Simulation summary

| formula | space group | system | observed | theory | remark | result |
|---|---|---|---|---|---|---|
| GeSnO4 | Cmmm | - | - | PBE | - | formation energy -1.58 eV per atom |
| rocksalt yttrium(III) nitride (001) | - | 7.4 Å film | - | PBEsol | doubtful: it includes the strain energy of another functional's geometry | surface energy 1.17 J/m² |
| MoIrO5 | Amm2 | - | - | PET-MAD-S 1.6 (machine-learned potential) | - | lowest optical phonon at the zone centre (negative if imaginary) 69.92 cm⁻¹ |
| Al2Ga3P4As (11-20) | R3m | 3.9 Å film | - | PBE | - | mean distance to the nearest neighbour 2.320 Å; distance between the film's outermost nuclei 2.661 Å; shortest distance between two atoms 2.302 Å |
| NbRh | P4/mmm | Mo substituting for Nb, 1 in 16 | - | r²SCAN | doubtful | substitution energy 0.21 eV |
| NaLiTa2O6 | R3 | - | - | PBEsol | doubtful | electron effective mass 0.84 electron masses |
| ZnO | P42/mnm | (100) surface, 11.0 Å film | ZnO (P63mc): ionisation energy = 7.82 eV (photoemission threshold) | MS2 | - | ionization energy 5.69 eV |
| fcc indium metal (001) | - | 9.5 Å film | In (I4/mmm): mean surface energy = 0.674 J/m² (high temperature, near melting point) | PET-OMAD-S (machine-learned potential) | - | surface energy 0.45 J/m² |
| Ga2PAs | P3m1 | Sn dopant on a Ga site (SnGa) (site 4 of 6), 1 in 18 | undoped GaP0.5As0.5 (alloy, F-43m): band gap = 2.05 eV | r²SCAN | doubtful | calculated widest gap near the Fermi level 0.867 eV |
| HgCdSTe (11-20) | R3m | 8.7 Å film | - | PBEsol | - | calculated band gap 0.92 eV |
| RuAl2 | Fm-3m | - | - | SCAN | - | density of states within about 0.2 eV of the Fermi level 0.374 states/eV per atom; mean Fermi velocity 8.283 10⁵ m/s |
| In5As4Sb (100) | I-4m2 | 4.4 Å film | - | LDA | doubtful: it includes the strain energy of another functional's geometry | surface energy 0.53 J/m² |
| AlSc3N4 | Pm-3m | - | - | PBEsol | - | volume 10.6 Å³ per atom |
| SnMg2SiN4 (100) | I-4 | 9.4 Å film | - | PBEsol | - | mean distance to the nearest neighbour 1.865 Å; distance between the film's outermost nuclei 8.605 Å; shortest distance between two atoms 1.727 Å |
| zirconium titanate | C2/m | N dopant on an O site (NO) (site 1 of 4), 1 in 24 | - | PBEsol | - | lattice constant a 10.85 Å; lattice constant b 3.881 Å; lattice constant c 7.815 Å; mean distance from the doped site to its 3 nearest neighbours 2.032 Å; change in volume per atom 0.307 % |
| hcp Ni | P63/mmc | (0001) surface, 11.9 Å film | Ni (Fm-3m): mean surface energy = 1.9 J/m² | LDA | - | surface energy 2.41 J/m² |